{"compound": "amorphous SiO2 with 4.1 OH/nm²", "system": "reaction [C2H3O2]* + MoOCl4 → Cl* + [C2H3O2]MoOCl3 at a full inhibitor layer of acetic acid (bound by AcOH + OH* → C2H3O2* + H2O; 3.4 per nm²), 1.45 nm² cell, gas at 10 Pa", "method": "transition-state theory on HSE06-D3(BJ)//r2SCAN+rVV10", "remark": "not checked against measurements; an unconfirmed saddle; one patch of a glass that a learned potential made; the slab has a lower form; with estimated vibrations", "lg(r_net / s⁻¹) per site, competing pathways excluded, T = 250 °C": -9.3, "lg(r_net / s⁻¹) per site, competing pathways excluded, T = 400 °C": -7.5, "lg(r_net / s⁻¹) per site, competing pathways excluded, T = 550 °C": -6.3}
{"compound": "amorphous Si3N4 with 4.3 NH2 and 4.3 NH per nm²", "system": "reaction RuO4 → RuO4* (in which the surface's Si-N bond parts) at a full inhibitor layer of 1,2,4-triazole (bound by triazole + NH2* → C2H2N3* + NH3; 3.4 per nm²), 1.16 nm² cell, gas at 10 Pa", "method": "transition-state theory on rev-vdW-DF2//r2SCAN+rVV10", "remark": "not checked against measurements; a structure isn't fully relaxed; from a constrained structure, not a true saddle; its edge-sharing tetrahedra may be unusually reactive; one patch of a glass that a learned potential made; the final products' energy is unknown; the slab has a lower form; with estimated vibrations", "lg(r_net / s⁻¹) per site, competing pathways excluded, T = 150 °C": -34.5, "lg(r_net / s⁻¹) per site, competing pathways excluded, T = 250 °C": -27.8, "lg(r_net / s⁻¹) per site, competing pathways excluded, T = 350 °C": -23.2}